Our DFT code (PBEsol) predicts that HfO2: the (−111) surface of monoclinic HfO2 with 1 N, 1 O and 2 H added, structure 15a28f has an energy from the start of 0.22 eV.

r²SCAN+rVV10 predicts that tetragonal LiCd2InTe4 in I-42m has a net moment of 0.00 μB per atom.

r²SCAN predicts that H|Si4|CH3 at +1.5% strain with 17×10¹² electrons per cm² has a Stark shift of the gap of -47 meV, a gate voltage of 2.10 V and a capacitance-equivalent thickness of 1.74 nm.

VASP (RPBE) predicts that the Au(111) surface at a temperature of 165 °C and a pressure of 100 Pa has a lowest exchange energy with the second layer of 0.00 eV, a barrier of O + H of 0.70 eV, a barrier of OH + H of 0.22 eV and a log10 of the cleaning time in seconds of 7.66.

Our DFT code (PBEsol) predicts that ZrO2: monoclinic ZrO2 with 2 Cl and 1 F added, and 2 O removed, in charge state +1, structure b1a98b has an energy from the start of -1.85 eV.

VASP (PBEsol with hybrid band edges) predicts that CuI doped to 10^15 cm⁻³ with zinc and grown at 350 °C with the anion chemical potential a fraction 0.8 of the way from the anion-poor to the anion-rich limit has a log10 of the holes per cm³ of 19.21 and an acceptor level of 0.150 eV.

BEEF-vdW predicts that monoclinic RhPdSb2 in P21/m has a volume of 20.5 Å³ per atom.

DFT-LDA predicts that InAlTeO6 in P312 has a volume of 10.8 Å³ per atom.

r²SCAN gives monoclinic AcAlN2 in P21/c an energy of formation of -1.47 eV per atom.

r²SCAN+rVV10 gives cubic RbLaPt4(100) in F-43m (different surface termination) a surface energy of 1.23 J/m².

r²SCAN gives hexagonal TiPtAl in P63/mmc an energy of formation of -0.98 eV per atom.

Our DFT code (r²SCAN) predicts that Ge, doped with 10^20.47 cm⁻³ Al, grown at 900 °C has a log10 of the holes per cm³ of 20.47.

GGA-PBE gives Cl–Si(O)–NH–Si–CH3 dimers at +1% strain a strain and crowding energy of 0.87 eV per dimer.

r²SCAN+rVV10 gives tetragonal LuRu2Si2 in I4/mmm a net moment of 0.00 μB per atom.

r²SCAN+rVV10 predicts that monoclinic Zr2TeO6 in C2/c has a volume of 12.6 Å³ per atom.

r²SCAN+D3 predicts that rhombohedral SrLaBrF4 in R3m has an energy of formation of -4.01 eV per atom.